Calculations on Co₂Mn₃O₈ (space group Pmn2₁, No. 31) (transition: Curie) with r²SCAN+U fit to orders, Monte Carlo yield a Curie temperature from exchange parameters fitted to energies of magnetic configurations of 158 K.
Calculations on Cs₃Co₃FeO₈ (space group P4̄, No. 81) (transition: Curie) with r²SCAN+U fit to orders, Monte Carlo yield a Curie temperature from exchange parameters fitted to energies of magnetic configurations of 976 K.
Experiment gives La2CoMnO6 (P21/c) a Curie temperature of 220 K (double perovskite). With r²SCAN+U fit to orders, Monte Carlo, we obtain for La2CoMnO6 (space group P21/c) a Curie temperature from exchange parameters fitted to energies of magnetic configurations of 268 K.
Calculations on MgMnFeF₆ (space group C2/m, No. 12) (transition: Curie) with r²SCAN+U fit to orders, Monte Carlo yield a Curie temperature from exchange parameters fitted to energies of magnetic configurations of 34 K.
Calculations on Ac₂NiMnO₆ (space group R3̄, No. 148) with r²SCAN+U fit to orders, Monte Carlo yield a Curie temperature from exchange parameters fitted to energies of magnetic configurations of 332 K.
Experiment gives FeVO3 (phase not stated) a Curie temperature of 445 K (approximate; small spontaneous net moment vanishes, vibrating coil magnetometer). With r²SCAN+U fit to orders, Monte Carlo, we obtain for FeVO3 (space group R-3) (transition: Curie) a Curie temperature from exchange parameters fitted to energies of magnetic configurations of 550 K.
Calculations on Ba₂Co₂O₅ (space group Cc, No. 9) (transition: Curie) with r²SCAN+U fit to orders, Monte Carlo yield a Curie temperature from exchange parameters fitted to energies of magnetic configurations of 349 K.
With r²SCAN+U fit to orders, Monte Carlo, we obtain for CoMnFeF₆ (space group Cm, No. 8) (transition: Curie) a Curie temperature from exchange parameters fitted to energies of magnetic configurations of 38 K.
Calculations on RbPtCrF6 (space group F-43m) with r²SCAN+U fit to orders, Monte Carlo yield a Curie temperature from exchange parameters fitted to energies of magnetic configurations of 214 K.
With r²SCAN+U fit to orders, Monte Carlo, we obtain for SrMnTc₂O₆ (space group R3, No. 146) (transition: Curie) a Curie temperature from exchange parameters fitted to energies of magnetic configurations of 640 K.
Measurements on LaMnO3 (rhombohedral, R-3c) find a Curie temperature of 258 K. Calculations on LaMnO₃ (lanthanum manganese oxide) (space group P2₁/c, No. 14) with r²SCAN+U fit to orders, Monte Carlo yield a Curie temperature from exchange parameters fitted to energies of magnetic configurations of 565 K.
With r²SCAN+U fit to orders, Monte Carlo, we obtain for LiVOF3 (space group P21) a Curie temperature from exchange parameters fitted to energies of magnetic configurations of 24 K.